Computed values

LaPdGaAl2 (Imm2), (010) surface, 8.7 Å film | r2SCAN meta-GGA | work function φ 3.9 eV
BaCaCuO3 (C2/m), (100) surface, 18.6 Å film | BEEF-vdW (remark: doubtful) | work function φ 2.4 eV
FePtNi2 (I-4m2), (100) surface, 5.4 Å film | r2SCAN meta-GGA | work function φ 4.8 eV
Cu₂CrS₄, point defect Cu_S[0] in a sheet, supercell size: 28 atoms | GGA-PBEsol (remark: doubtful) | work function φ 4.9 eV
monoclinic LiVTiSe₄ (0 1 0) (Cm), slab thickness = 5.2 Å | GGA-PBEsol | work function φ 5.2 eV
CaFeIrP2 (I-4m2), (100) surface, 7.8 Å film | DFT-LDA (remark: doubtful: the cells may differ in a second way, such as a distortion that only some of them made, so their differences needn't come from the stated change) | work function φ 4.2 eV
Mg₃YCu₃, (0001)-oriented film, thickness: approx. 9 Å, indexing: ordered cell, substitution: Cd for outermost Mg | HSE06 hybrid DFT | work function φ 3.8 eV
orthorhombic YNbN₂ (0 1 0) (Pnma), slab thickness = 4.9 Å | r2SCAN meta-GGA | work function φ 3.4 eV
Pt₃Ni, (100)-oriented film, approximately 8 Å thick, with W on the outermost Ni sites | GGA-PBEsol | work function φ 5.6 eV
Fe5CoNi4 (P4/mmm), (110) surface, 3.5 Å film | r2SCAN meta-GGA | work function φ 4.5 eV
orthorhombic TiVO₄ (1 1 0) (Pmma), slab thickness = 4.0 Å | GGA-PBEsol | work function φ 4.1 eV
tetragonal Ba₃Ti₂O₆ (1 0 1) (I4/mmm), slab thickness = 3.9 Å | r2SCAN meta-GGA | work function φ 2.4 eV
HfZrTi2S8, Sb substituting for Ti in a sheet, 1 in 6 | optB88-vdW | work function φ 6.3 eV
cubic SrLaCoH₆ (1 1 0) (F-43m), slab thickness = 5.1 Å | GGA-PBEsol | work function φ 2.7 eV
monoclinic Zr₃TiSe₂Te₆ (P2/m), two-dimensional crystal, 1L | r²SCAN+D3(BJ) | work function φ 5.0 eV
Sc5Bi4Te (I4/m), (100) surface, 9.3 Å film | N12 | work function φ 3.6 eV
tetragonal Sr₂Ca (1 1 0) (I4/mmm), slab thickness = 5.8 Å | r²SCAN+D4 | work function φ 2.5 eV
NbCoGe (Pnma), (001) surface, 7.1 Å film | GGA-PBEsol | work function φ 4.2 eV
orthorhombic La₅AuSn₂ (0 1 0) (Pbam), slab thickness = 12.8 Å | WC | work function φ 2.0 eV
monoclinic YPdGe₂ (0 1 0) (P2₁/m), slab thickness = 8.5 Å | r²SCAN+D3(BJ)-ATM | work function φ 4.0 eV
monoclinic SrRh₂As₂ (0 0 1) (P2₁/c), slab thickness = 12.6 Å | r2SCAN meta-GGA | work function φ 4.1 eV
tetragonal ScHfP₂ (1 1 0) (I4₁/amd), slab thickness = 9.2 Å | r²SCAN+SOC | work function φ 3.8 eV
triclinic SnHgS₂ (0 1 0) (P-1), slab thickness = 10.4 Å | HSE06 hybrid DFT | work function φ 5.2 eV
tetragonal YNi₂Al₂ (1 0 0) (I4/mmm), slab thickness = 8.1 Å | DFT-LDA | work function φ 4.2 eV
hexagonal Y₃Rh₂PdIn₃ (10-10) (P-62m), slab thickness = 6.5 Å | rev-vdW-DF2 | work function φ 3.5 eV
HfZrBiSb, (11-20)-oriented film, approximately 10 Å thick, with Pb on the outermost Bi sites | rMS-RPBEl | work function φ 3.8 eV
Mg3YSc3 (P63/m), (0001) surface, 10.5 Å film | HSE03 | work function φ 3.8 eV
orthorhombic ScIrGa (1 0 0) (Pnma), slab thickness = 6.3 Å | DFT-LDA | work function φ 3.0 eV
triclinic AuAsTe (0 0 1) (P-1), slab thickness = 12.1 Å | GGA-PBEsol | work function φ 4.6 eV
orthorhombic CeAgSi₂ (0 0 1) (Cmcm), slab thickness = 8.3 Å | GGA-PBEsol | work function φ 3.9 eV
LaNi2Zn5 (Immm), (010) surface, 10.8 Å film | HSE06 hybrid DFT | work function φ 3.6 eV
tetragonal Lu₂Au₂In (1 0 0) (P4/mbm), slab thickness = 7.7 Å | r2SCAN meta-GGA | work function φ 3.7 eV